Computed values

Ti4Cr intermetallic [I4/m, no. 87] | SevenNet-l3i5 (machine-learned potential) | bulk modulus K: 108 GPa
CsPbInCl6 [P312] | HSE06 | calculated lowest direct band-gap energy E_dir: 4.794 eV
WIr4Al3 intermetallic [P4/mmm, no. 123] | HSE06 | volume: 13.6 Å^3/atom
fct iron platinum, on the lattice of RuPt | r2SCAN | average nearest-neighbor distance: 2.712 angstrom | average nearest-neighbor distance at the 12-coordinate Fe site: 2.728 angstrom
cesium silver iodide (Cs5AgI4) [I4/mmm, no. 139] | r2SCAN (remark: doubtful: differences from other cells or methods may come from unequal k-meshes, smearings or other settings) | mean high-frequency relative permittivity: 2.956
Ag2AuCu [P4/mmm] | EAM (force field) (remark: without LO-TO splitting) | highest phonon wavenumber at q = 0 (without LO–TO splitting): 192 cm^-1
Ge3C [P-3m1, no. 164] | r2SCAN | volume: 17.2 Å^3/atom
Co3Al [Fm-3m] | PBEsol | near-Fermi-level density of states (DOS, window half-width ≈ 0.2 eV): 1.171 states/eV per atom | average electron speed at the Fermi level: 2.223 10⁵ m/s | spin polarisation in the vicinity of the Fermi level: -63.70 % | largest single-site spin moment (m_max): 1.714 μB